Calculated properties

Task: estimate the r²SCAN+rVV10 result for KAlTa4Te4 (P4/m).
Answer: G 11 GPa and elastic modulus (E) 27 GPa

Task: estimate the r²SCAN result for In2NiLa (Cmcm, no. 63).
Answer: cell volume per atom 22.6 Å³ per atom

Task: estimate the r²SCAN result for ReMo3Ti3 (Pnma, no. 62).
Answer: enthalpy of formation -0.19 eV atom⁻¹

Task: estimate the r²SCAN result for ordered MgHf0.5Zr0.5O3 (R3, no. 146).
Answer: K_0 167 GPa

Task: estimate the r²SCAN result for TaNb2N3 (P-6m2).
Answer: cell volume per atom 10.8 Å³ per atom

Q: What does RPBE give for the (111) surface of LaPd6Sn (Fm-3m)?
A: The DFT (RPBE) adsorption energy for O* is 0.28 eV, the RPBE adsorption energy of CO is -1.20 eV and the RPBE adsorption energy difference ΔE_O − ΔE_CO is 1.48 eV.

Task: estimate the r²SCAN result for the (100) face of FeSi-type MnSi (remark: on (100), O next to Mn, H to Mn and Si).
Answer: r2SCAN H2O(g) dissociative chemisorption barrier 0.33 eV, r2SCAN H2O* dissociation barrier 1.02 eV and r2SCAN TS energy for H2O dissociation relative to the gas-phase molecule and clean surface 0.33 eV

Task: estimate the the study of adsorption in HSE06+D4 (starting from r²SCAN's structures) result for the (12-1) face of Sn5CuAgTe7 (P1, no. 1) (remark: on one of two sides that nearly tie).
Answer: adsorption energy E_ads of CO calculated using HSE06 with the D4 dispersion correction -0.59 eV and ΔΔE_ads(H − CO) with the D4-corrected HSE06 hybrid functional 0.63 eV

Task: estimate the r²SCAN+rVV10 result for In4ZrS8 (R3m).
Answer: mass density 4.41 g cm⁻³, energy above the convex hull of competing phases 32 meV per atom and cohesive energy of the solid 4.14 eV atom⁻¹

Q: What does r²SCAN+rVV10 give for the (110) face of Ru2Ca2BaO7 (P4_2/mnm, no. 136)?
A: The surface energy γ is 1.27 J/m2.

Q: What does r²SCAN give for AlPt5Zr (P4/mmm, no. 123)?
A: The enthalpy of formation is -1.01 eV atom⁻¹.

Q: What does RPBE give for Th3Sb2Te (Immm, no. 71)?
A: The DFT (RPBE) adsorption energy for H* is 0.03 eV.

Q: What does G0W0 with the Wannier-Mott model (from r²SCAN) give for Ga2S3 (I-42d, no. 122)?
A: The lowest G₀W₀-BSE excitation energy at Q = 0 is 3.07 eV.

Q: What does r²SCAN+rVV10 give for RuCd8Hg2MgS12 (P1, no. 1)?
A: The enthalpy of formation is -0.63 eV atom⁻¹.

Q: What does HSE06+D3 give for Ti13P2S27 (P3, no. 143)?
A: The computed VBM–CBM gap is 0.33 eV.

Q: What does r²SCAN give for AuNb2C (P-3m1, no. 164)?
A: The mass density is 10.85 g cm⁻³, the energy above the convex hull of competing phases is 23 meV per atom, the cohesive energy of the solid is 6.42 eV atom⁻¹ and the electronic DOS g(E_F) is 0.61 per eV per atom.